Simulation summary

Task: estimate the r²SCAN + SOC result for CuNi<sub>3</sub> [P4/mmm, #123].
Answer: MAE per unit volume -0.67 MJ/m³ and anisotropy energy E<sub>ani</sub> -0.060 meV per magnetic atom

Q: What does r²SCAN + SOC give for Al<sub>3</sub>PtCo<sub>2</sub>Zr<sub>3</sub> [P-62m, #189]?
A: The MAE per unit volume is -0.20 MJ/m³ and the anisotropy energy E<sub>ani</sub> is -0.094 meV per magnetic atom.

Task: estimate the r²SCAN + SOC result for RuCrV [P4/nmm, #129].
Answer: MAE per unit volume -0.17 MJ/m³ and anisotropy energy E<sub>ani</sub> -0.020 meV per magnetic atom

Task: estimate the r²SCAN + SOC result for CrNaFr<sub>2</sub>H<sub>6</sub> [P-3m1, #164].
Answer: MAE per unit volume 0.046 MJ/m³ and anisotropy energy E<sub>ani</sub> 0.058 meV per magnetic atom